[PBE] TiSc2SiO7 in Cm (remark: without LO-TO splitting): top zone-centre optical mode = 974 cm-1
[PET-OMat-S (machine-learned potential)] W2TaSi6 in Fmmm (remark: without LO-TO splitting): top zone-centre optical mode = 405 cm-1
[MACE-MPA-0 (machine-learned potential)] Al4GaP5 in I-4m2 (remark: without LO-TO splitting): top zone-centre optical mode = 456 cm-1
[PET-OMat-S (machine-learned potential)] Mg2Hg2ZnTe5 in Cm (remark: without LO-TO splitting): top zone-centre optical mode = 250 cm-1
[PET-OMat-S (machine-learned potential)] Mo2Co2Ni in I4/mmm (remark: without LO-TO splitting): top zone-centre optical mode = 265 cm-1
[SevenNet-l3i5 (machine-learned potential)] Mg3Zn2O5 in C2/m (remark: without LO-TO splitting): top zone-centre optical mode = 521 cm-1
[SevenNet-0 (machine-learned potential)] CuCo in P6_3/mmc (remark: without LO-TO splitting): top zone-centre optical mode = 250 cm-1
[PBE] TiMnAsSb in P3m1 (remark: without LO-TO splitting): top zone-centre optical mode = 259 cm-1
[PET-OMAD-S (machine-learned potential)] TiPtSiGe in Pmn21 (remark: without LO-TO splitting): top zone-centre optical mode = 375 cm-1
[PET-MAD-S 1.6 (machine-learned potential)] SnHfS4 in Imma (remark: without LO-TO splitting): top zone-centre optical mode = 334 cm-1
[MACE-MPA-0 (machine-learned potential)] AuCuSn8 in C222 (remark: without LO-TO splitting): top zone-centre optical mode = 130 cm-1
[MACE-MPA-0 (machine-learned potential)] Cu2NiSn in Pmn21 (remark: without LO-TO splitting): top zone-centre optical mode = 206 cm-1
[PBE] ZrHfCN in P3m1 (remark: without LO-TO splitting): top zone-centre optical mode = 682 cm-1
[PBE] ZnHg4Te5 in I-4m2 (remark: without LO-TO splitting): top zone-centre optical mode = 165 cm-1
[MACE-MPA-0 (machine-learned potential)] Al4GeO8 in C2/m (remark: without LO-TO splitting): top zone-centre optical mode = 835 cm-1
[MACE-MPA-0 (machine-learned potential)] Ni3PdGeSi in P2_1/m (remark: without LO-TO splitting): top zone-centre optical mode = 354 cm-1
[PET-OMAD-S (machine-learned potential)] SrMgSe2 in P4/mmm (remark: without LO-TO splitting): top zone-centre optical mode = 208 cm-1
[SevenNet-l3i5 (machine-learned potential)] Ga2In3P4As in R3m (remark: without LO-TO splitting): top zone-centre optical mode = 345 cm-1
[MACE-MPA-0 (machine-learned potential)] ScVGe2Si2 in Amm2 (remark: without LO-TO splitting): top zone-centre optical mode = 362 cm-1
[PBEsol] PbCdSSe in R3m (remark: without LO-TO splitting): top zone-centre optical mode = 203 cm-1
[PET-OMat-S (machine-learned potential)] FeCoNi in Imm2 (remark: without LO-TO splitting): top zone-centre optical mode = 279 cm-1
[PET-OMAD-S+D3(BJ) (machine-learned potential)] SnGeSb4Se8 in Cm (remark: without LO-TO splitting): top zone-centre optical mode = 212 cm-1
[LDA] SnTiS4 in Imma (remark: without LO-TO splitting): top zone-centre optical mode = 368 cm-1
[PBE+D3(BJ)] Ga2Te2ClI in P2/m (remark: without LO-TO splitting): top zone-centre optical mode = 354 cm-1